First-principles data

wurtzite-structured Al0.67Sc0.33N(0001) thin film with ruthenium (0001) top and bottom electrodes shorted together, 8 cation planes across the film, ordered cation sublattice with zigzag chains of the minority species, film's in-plane lattice imposed on hcp Ru, abrupt interfaces and a single domain assumed; LDA on r²SCAN+rVV10 geometries (remark: not checked against measurements); out-of-plane electric field in the film (negative if it opposes the polarization): 1.6 MV/cm
Ti(C6H6) adsorbed on Si-terminated C49-TiSi2(021) (axes a < c < b); rev-vdW-DF2; shortest bond from adsorbate Ti to surface Si: 2.50 Å; shortest bond from adsorbate Ti to surface Ti: 2.94 Å; longest Ti-C bond length within the adsorbate: 2.43 Å; longest C-C bond length within the adsorbate: 1.43 Å
ZB indium phosphide, Ga dopant on a P site (Ga_{P}), N↑ − N↓ equivalent to 0 μB at q = +4 and 1 μB at q = +3, higher-lying local minimum at q = +3; r2SCAN (remark: it has rearranged away from the named sites; one charge is never the lowest (negative U); such energies were too low in their lab check); vertical emission energy if radiative (electron capture at charge +4): 0.78 eV; vertical photoionization energy (hole release from charge +4): 0.25 eV
the gas-phase protolysis SiCl4 + HI → SiCl3I + HCl; transition-state theory with Eckart tunneling on r²SCAN-D4//ωB97X-D3(BJ) (remark: the same calculation in ωB97M-V missed its lab check on rates); log10 of the rate constant in cm³ molecule⁻¹ s⁻¹ (100 °C, high-pressure limit): -35.8; log10 of the rate constant in cm³ molecule⁻¹ s⁻¹ (200 °C, high-pressure limit): -30.9; log10 of the rate constant in cm³ molecule⁻¹ s⁻¹ (300 °C, high-pressure limit): -27.7; log10 of the rate constant in cm³ molecule⁻¹ s⁻¹ (400 °C, high-pressure limit): -25.4
diamond-cubic germanium [Fd-3m]; HSE06 (partly with r²SCAN force constants) + Boltzmann transport (3- and 4-phonon and isotope scattering) (remark: only informally compared with measurements); lattice thermal conductivity at 200 K: 104 W/(m K); lattice thermal conductivity at 300 K: 66.5 W/(m K); lattice thermal conductivity at 400 K: 48.5 W/(m K); lattice thermal conductivity at 600 K: 30.9 W/(m K) [experiment: thermal conductivity 59.9 W/(m K) (diamond, 300 K)]
gas-phase reaction Sn(OiPr)4 → SnH(OiPr)3 + Me2CO; transition-state theory on r²SCAN-D4//PBE0-D3(BJ) (remark: not checked against measurements); log10 of the high-pressure rate constant in s⁻¹ (200 °C): -3.7; log10 of the high-pressure rate constant in s⁻¹ (300 °C): -0.5; log10 of the high-pressure rate constant in s⁻¹ (400 °C): 1.7
AlCl3 adsorbed on fluorinated bixbyite In2O3(111), with 10.1 F per nm², coverage 0.56 per nm², intact; r²SCAN+rVV10 (remark: not checked against measurements; one of several forms of this termination; counts from the monomer, though the vapour can be largely dimers; a bond of the surface opens); adsorption energy (negative if bound): -2.88 eV
reaction CHC* → CH* + C* on Si-terminated ZrSi2(021) (axes c < a < b); harmonic transition-state theory on rev-vdW-DF2 (remark: this method missed its lab check on barriers); log10 of the forward rate constant in s⁻¹ (200 °C): 1.4; log10 of the forward rate constant in s⁻¹ (300 °C): 3.5; log10 of the forward rate constant in s⁻¹ (400 °C): 4.9; log10 of the backward rate constant in s⁻¹ (300 °C, per site at unit coverages): -3.0